Simulation summary

## Ca2N in R-3m, no. 166, carbon dopant on a nitrogen site (C_N), on 1 of 16 sublattice sites
MACE-MPA-0 (machine-learned potential) results
substitution energy: 3.34 eV

## ordered Mg1.5Cd0.5IrSi in Cm, no. 8
MACE-MPA-0 (machine-learned potential) results
volume: 16.9 Å³ per atom

## ScPd7As2 in I4/mmm, no. 139, neutral arsenic vacancy defect (Vac_As), 30-atom supercell
r²SCAN results
density of states within about 0.4 eV of the Fermi level: 0.337 states/eV per atom

## HfTi2Al4(101) slab in I4/mmm, no. 139, d_slab = 16.6 Å
SOGGA results
work function: 4.43 eV

## PbTaNbV2O11 in R3m
r²SCAN results
formation energy: -2.65 eV per atom

## VMoO5 in P4/n, no. 85
BEEF-vdW results
remark: doubtful
net magnetic moment: 0.14 μB per atom

## IrNi6Cu5 in Immm, no. 71
optPBE-vdW results
net magnetic moment: 0.09 μB per atom

## ZnIn2 in Fm-3m, no. 225, mercury dopant on an indium site (Hg_In), on 1 of 16 sublattice sites
r²SCAN results
lattice constant a: 6.534 Å
mean distance from the doped site to its 4 nearest neighbours: 2.820 Å
change in volume per atom: -0.370 %

## Al2O3 in Pbcn, no. 60, vanadium dopant on an aluminum site, V doping level: 12.5%
TASK results
net spin moment of the cell: 1.997 μB
largest spin moment on one atom: 1.959 μB

## InAl5N3P3 in P3m1, no. 156, antimony dopant on a phosphorus site (Sb_P) (next to 3 Al and 1 In), on 1 of 12 sublattice sites
HSE06 results
substitution energy: 2.29 eV

## Y2PTe in R-3m, no. 166
HSE06 results
theoretical band gap: 0.00 eV

## PdNi4In in F-43m, no. 216
HSE06 results
density of states within about 0.4 eV of the Fermi level: 0.585 states/eV per atom

## Ta5B2Si in Fmmm, In substituting for Si, 1 in 4
HSE06 results
density of states within about 0.4 eV of the Fermi level: 0.280 states/eV per atom

## Sr2SnSb2(100) slab in P4/mbm, no. 127, d_slab = 4.1 Å
PBEsol results
surface energy: 0.62 J/m²

## Pb3SnTe4 in R-3m, no. 166, antimony dopant on a tellurium site (Sb_Te) (next to 3 Pb and 3 Sn), on 1 of 16 sublattice sites
r²SCAN results
remark: doubtful: the cells may differ in a second way, such as a distortion that only some of them made, so their differences needn't come from the stated change
lattice constant a: 4.559 Å
lattice constant c: 45.38 Å
change in volume per atom: -0.708 %

## Hf2CoCu3Al2 in P3m1, no. 156, nickel dopant on a copper site (Ni_Cu) (next to 3 Al, 3 Co, 1 Cu and 4 Hf), on 1 of 12 sublattice sites
rev-vdW-DF2 results
remark: doubtful: it includes the strain energy of another functional's geometry
substitution energy: -0.73 eV